First-principles data

clean GaSb(110), reaction H2Se(g) → SeH* + H* (dissociative adsorption; SeH goes to the Ga atom and H to the Sb atom) at two bonded surface atoms (bare Ga and bare Sb), 1.58 nm² cell / r2SCAN+rVV10 / length of the new Se-Ga bond in the product 2.37 Å / length of the new H-Sb bond in the product 1.71 Å